Simulation summary

Crystal  Space group  System  Method  Remark  ΔHf [eV atom⁻¹]
Y5HfP6  C2/m  -  TM  doubtful: it includes the strain energy of another functional's geometry  -1.6
Sc3Au2Cu  P4/mmm  -  r2SCAN+SOC  doubtful: it includes the strain energy of another functional's geometry  -0.7
Sn3TeSeS4  -  two-dimensional structure  PBEsol+D3(BJ)  -  -0.3
AgSbH5F  I4mm  -  DFT-r2SCAN  -  0.0
W4ReS9Te  Cm  -  HSE06+D3(BJ)  -  -0.8
AgCuF6  R-3  -  DFT-HSE06  doubtful: it includes the strain energy of another functional's geometry  -1.2
Y5Ir4Ni  P4/mmm  -  BEEF-vdW  doubtful: it includes the strain energy of another functional's geometry  -0.8
Ba2Sr3Ca  Amm2  -  DFT-r2SCAN  -  0.0
Zr3NO  R-3  -  DFT-PBEsol  -  -1.9
LaPdSn2  Cmcm  -  PET-OMAD-S (machine-learned potential)  -  -0.8
ScAg3As2O8  C2/m  -  DFT-PBEsol  -  -1.3
SrCaIrAuIn4  P1  -  DFT-r2SCAN  -  -0.6
Mg2HgSe3  Cc  -  DFT-HSE06  -  -1.0
BaMgInGa3  P3m1  -  DFT-PBEsol  -  -0.3
ThCd2  P6/mmm  -  DFT-HSE06  doubtful: it includes the strain energy of another functional's geometry  -0.2
V5Pd7  C2/m  -  DFT-HSE06  doubtful: it includes the strain energy of another functional's geometry  -0.3
NbV3As4Te4  C2  -  DFT-r2SCAN  -  -0.4
MgCu5  R32  -  MACE-MPA-0 (machine-learned potential)  -  0.0
CoTeI  C2/m  -  TM  doubtful: it includes the strain energy of another functional's geometry  -0.3
BeZnTe2  P3m1  -  PBEsol+D3(BJ)  doubtful: it includes the strain energy of another functional's geometry  -0.3
6H-BaFeO3  P63/mmc  -  DFT-r2SCAN  -  -2.2
Ca2YAgSe4  P2/m  -  DFT-HSE06  -  -1.8
AuAg3  C2/m  -  DFT-r2SCAN  -  0.0
KAuSe  Cmcm  -  DFT-r2SCAN  -  -0.8
PdPt3O2Cl4  C2/m  -  DFT-PBEsol  -  -0.4
Ni4Cu3Al  I4/mmm  -  DFT-r2SCAN  -  -0.2
YSc2Cu  Cmcm  -  r2SCAN+rVV10  -  -0.1
PdPtS4  Fdd2  -  DFT-PBEsol  -  -0.2
La3Mo2WN6  C2/m  -  PET-OMAD-S (machine-learned potential)  -  -1.0
Au2Cu2SnBi  I4mm  -  DFT-HSE06  doubtful: it includes the strain energy of another functional's geometry  0.0
Ti2InN  P63/mmc  -  DFT-r2SCAN  -  -1.2
ordered OsSi0.25Ge0.75  R3  -  SevenNet-0 (machine-learned potential)  -  -0.1